## Y4SnBi2 (space group I-42d, #122), neutral carbon at an interstitial site, 28-atom cell, from the pure elements
hybrid DFT (HSE06) results
remark: doubtful: it includes the strain energy of another functional's geometry
formation energy: 0.99 eV